Simulation summary

| Crystal | Case | Functional | Result |
|---|---|---|---|
| Si(111) with hydrogen termination | reaction Si2H6(g) + H* → Si2H5* + H2(g) (exchange with a surface group; the molecule's Si atom gives one of its own H atoms to the leaving group, and takes the surface's) at a surface Si atom, in-plane supercell area of 1.15 nm² | r2SCAN+rVV10 | change in the cell's outward dipole (at the transition state, from the surface before the step) 0.06 e Å; change in the cell's outward dipole (after the step, with any gaseous product gone, from the surface before the step) 0.00 e Å |
| (101) surface of α-cristobalite SiO₂ with a single-silanol density of 4.9 nm⁻² | etch step (*O)3Ti(OH) + HF(g) + H2O(g) → (*O)3TiF + H2O(g) + H2O(g) (HF replacing OH, with H2O as the proton's relay; Ti in place of the reacting Si atom), simulation cell of 1.63 nm² | r2SCAN+rVV10 | change in the cell's outward dipole (after the step, with any gaseous product gone, from the surface before the step) 0.02 e Å |